{"formula": "Ba2PtPd", "sg": "P21/m", "xc": "DFT-PBEsol", "frequency of the lowest Γ-point optical mode (negative values denote imaginary frequencies) [cm^-1]": 43.49}
{"formula": "Sr2GaSiN", "sg": "P21/m", "xc": "DFT-r2SCAN", "formation energy [eV/atom]": -0.7}
{"formula": "Ti5NbC2N4", "sg": "P3m1", "case": "neutral Ti vacancy (site 4 of 5), 48-atom cell", "xc": "DFT-r2SCAN", "remark": "doubtful: the cells may differ in a second way, such as a distortion that only some of them made, so their differences needn't come from the stated change", "density of states N(E) averaged over approximately EF ± 0.4 eV [states/eV per atom]": 0.297}
{"formula": "ScRh4", "sg": "I4/m", "case": "(110) surface, 12.9 Å film", "xc": "rev-vdW-DF2", "WF [eV]": 5.0}
{"formula": "CuSbTe", "sg": "Pnma", "case": "(110) surface, 8.2 Å film", "xc": "DFT (LDA)", "conduction band minimum below the vacuum level [eV]": 4.5}
{"formula": "NiAu5", "sg": "C2/m", "case": "(100) surface, 13.1 Å film", "xc": "PET-OMat-S (machine-learned potential)", "surface energy σ [J m⁻²]": 0.8}
{"formula": "tetragonal In2Ga3AlSb6", "sg": "P-4m2", "xc": "DFT-r2SCAN", "formation energy [eV/atom]": -0.2}
{"formula": "monoclinic K2Ge2F4ICl", "sg": "Pm", "xc": "DFT-PBEsol", "volume [Å3/atom]": 25}
{"formula": "monoclinic Ca2Pd3Sb2", "sg": "C2/m", "xc": "DFT-PBEsol", "density of states N(E) averaged over approximately EF ± 0.2 eV [states/eV per atom]": 0.439, "polycrystalline shear modulus in the Voigt-Reuss-Hill approximation [GPa]": 26.30, "aggregate Young's modulus Y (VRH) [GPa]": 71.26, "ν (Hill average)": 0.355, "aggregate compressional wave velocity VP [km s⁻¹]": 4.024, "speed of sound (shear waves, polycrystal) [km s⁻¹]": 1.909}
{"formula": "Bi2Sb2S3Te3", "sg": "Pm", "case": "sheet, 1 layer", "xc": "r2SCAN+D3(BJ)", "ionization potential (IP) [eV]": 5.4}
{"formula": "rhombohedral Cs3Ag3AsP", "sg": "R3m", "xc": "DFT-HSE06", "bulk modulus B [GPa]": 20}
{"formula": "trigonal BaMnPtO6", "sg": "P312", "case": "(11-20)-oriented surface, 5.1 Å thick layer", "xc": "BLYP", "remark": "doubtful: the gap is so narrow that the bands may be crossed or inverted", "computed VBM–CBM gap [eV]": 0.1}